First-principles data

Compound  Space group  System  Theory  Remark  Result
NbMo3  #71  -  PET-MAD-S 1.6 (machine-learned potential)  without LO-TO splitting  top zone-centre optical mode 224 1/cm
Bi5SbWO12  #1  biaxially strained by +4.5% in the (010) plane  CHGNet 0.3.0 (machine-learned potential)  -  strain energy 16.09 meV/atom; mean biaxial stress (tension positive) 3.104 GPa
Sr2NiP  #38  in the Ca2NiP lattice  GGA-PBEsol  -  electron-phonon coupling strength λ 0.383; electron mean free path (EMFP) at 300 K 3.597 nm
LaNi3Cu2  #191  -  PBEsol+DMFT  -  largest persistent d-electron local moment in the paramagnet 0.123 μB; largest instantaneous d-electron local moment 1.002 μB; quasiparticle mass enhancement 1/Z 1.509
K3NbO4  #44  -  r²SCAN  without LO-TO splitting  top zone-centre optical mode 849 1/cm
Cd3HgSb4As4  #160  biaxially strained by +3% in the (0001) plane  r2SCAN+D3(BJ)+SOC  -  DOS within ~0.4 eV of EF 0.382 states/eV per atom; mean biaxial stress (tension positive) 2.261 GPa
CaZn7S5Se3  P3m1  -  r²SCAN  -  conduction-band effective mass 0.20 m_e
Li3SbS3Te  R3m  -  HSE06  -  calculated minimum vertical band gap 2.610 eV